Computed values

Crystal	Case	Method	Remark	Nuclear quadrupole interaction constant C_Q(¹¹⁵In) [MHz]
amorphous InGaZnO4	In atom (bonded to 6 O; 2.93 Å from the defect) at an O vacancy holding one H (charge -1; as H on metal; the missing O was bonded to 1 In and 2 Ga; nearest metals Ga at 1.5 Å, Zn at 1.6 Å, Zn at 2.3 Å, Ga at 2.5 Å and Ga at 3.0 Å)	HSE06 on r²SCAN geometries	such values missed their lab check, which had only other elements; a learned potential made the glass; metals trap two of the electrons, and in HSE06 such forms are almost never as stable as charge +1; the sign means little, as η is near 1	158